When the reaction cyclo[C(C(C)(CH3))CHCHC(CH2)CHCH]* + O* → cyclo[C(C(C)(CH3))CHCC(CH2)CHCH]* + OH* on Ru(0001) is calculated with harmonic transition-state theory on rev-vdW-DF2 (remark: this method missed its lab check on barriers), the log10(k$_{f}$/s⁻¹) at 200 °C, per site at unit coverages is -4.3, the log10(k$_{f}$/s⁻¹) at 300 °C, per site at unit coverages is -1.2, the log10(k$_{f}$/s⁻¹) at 400 °C, per site at unit coverages is 1.0 and the log₁₀(k_−1/s⁻¹), reverse step, per site with θ = 1 for each reacting adsorbate, T = 300 °C is 6.8.